Simulation summary

compound  space group  system  functional  remark  result
4H-SiC  -  Cl–H complex (Cl_C–H_i), at a hexagonal (h) C lattice site, total spin moment 1 μB in the +1 charge state and 0 μB in the 0 charge state, a metastable rather than ground state in the +1 charge state  HISS  such barriers missed their lab check, and real ones can be far lower  classical barrier for electron capture at charge state +1 (configuration-coordinate diagram) 0.13 eV; electron capture barrier from Marcus theory (initial charge state +1) 0.03 eV
wurtzite GaN  P63mc  P on N's site next to a vacancy of N, net spin 1 μB at charge +2 and 0 μB at charge +1  HSE  one charge is never the lowest (negative U); such barriers missed their lab check, and real ones can be far lower  classical barrier for electron capture at charge state +2 (configuration-coordinate diagram) 1.11 eV; electron capture barrier from Marcus theory (initial charge state +2) 1.37 eV; classical h⁺ capture barrier (CCD curve crossing, q_initial = +1) 0.04 eV; Marcus barrier for hole capture in charge state +1 0.05 eV
monoclinic HfO2  P2_1/c  Nb–H complex (Nb_Hf–H_i), total spin moment of 0 μB in the +2 charge state and 1 μB in the +1 charge state, with a metastable structure in the +1 charge state  r²SCAN  the pair isn't bound at some charges; the host also self-traps holes; such barriers missed their lab check, and real ones can be far lower  classical h⁺ capture barrier (CCD curve crossing, q_initial = +1) 1.44 eV; Marcus barrier for hole capture in charge state +1 1.34 eV
zinc-blende GaAs  -  Zn–vacancy complex (Zn_Ga–V_As), spin state with total moment 1 μB for defect charge -1 and 0 μB for defect charge -2  DD-r2SCAN  one charge is never the lowest (negative U); one vibration describes it poorly; such barriers missed their lab check, and real ones can be far lower  classical barrier for electron capture at charge state -1 (configuration-coordinate diagram) 0.06 eV; electron capture barrier from Marcus theory (initial charge state -1) 0.02 eV; Marcus barrier for hole capture in charge state -2 0.21 eV
diamond cubic Si  Fd-3m  Au on Si's site next to interstitial Na, net spin 0 μB at charge 0 and 1 μB at charge -1, in a metastable form at charge 0  r²SCAN  the spin is unsure; a lower electronic state was found; the carrier changes its orbital on the way; such barriers missed their lab check, and real ones can be far lower  classical barrier for electron capture at charge state 0 (configuration-coordinate diagram) 0.09 eV; electron capture barrier from Marcus theory (initial charge state 0) 0.05 eV
corundum (Al2O3)  -  Ge-on-Al substitution (Ge_Al), spin state with total moment 1 μB for defect charge -2 and 0 μB for defect charge -3  r²SCAN  one charge is never the lowest (negative U); such barriers missed their lab check, and real ones can be far lower  classical barrier for electron capture at charge state -2 (configuration-coordinate diagram) 0.41 eV; electron capture barrier from Marcus theory (initial charge state -2) 0.33 eV
cubic In2O3  -  F interstitial (F_i), spin state with total moment 1 μB for defect charge 0 and 0 μB for defect charge -1  r²SCAN  one vibration describes it poorly; such barriers missed their lab check, and real ones can be far lower  classical barrier for electron capture at charge state 0 (configuration-coordinate diagram) 0.00 eV
ZrHfO4  Pc  Y–vacancy complex (Y_Zr–V_O), O position, neighbour shell 1 Hf + 2 Zr averaging 2.11 Å, spin moment 1 μB at q = +2, 0 μB at q = +1  HSE  such barriers missed their lab check, and real ones can be far lower  classical barrier for electron capture at charge state +2 (configuration-coordinate diagram) 1.65 eV
monoclinic Ga2O3  -  Zr–vacancy complex (Zr_Ga–V_O), on an Ga site with 6 O neighbours (mean 2.00 Å) and an O site with 4 Ga neighbours (mean 2.01 Å), total moment 1 μB at q = +2 and 0 μB at q = +1, metastable geometry at q = +2 and +1  HSE  one charge is never the lowest (negative U); the pair isn't bound at some charges; such barriers missed their lab check, and real ones can be far lower  classical barrier for electron capture at charge state +2 (configuration-coordinate diagram) 0.12 eV; electron capture barrier from Marcus theory (initial charge state +2) 0.09 eV